Computed values

wurtzite AlN [P63mc], B on Al's site next to Be on Al's site, charge -1, atom: Be with 4 N at 1.79 to 1.98 Å, part of the defect by PBEsol ΔSCF on r²SCAN geometries (remark: such values missed their lab check, which had only other elements) => Be 1s core-level shift with respect to Be_Al in the -1 charge state 0.15 eV
wurtzite GaN [P63mc], Be_i-As_N complex, charge +2, atom: Be with 3 N at 1.71 Å and 6 Ga at 2.27 to 2.59 Å, part of the defect by HSE06 ΔSCF on r²SCAN geometries (remark: such values missed their lab check, which had only other elements) => Be 1s core-level shift with respect to Be_Ga in the -1 charge state 3.10 eV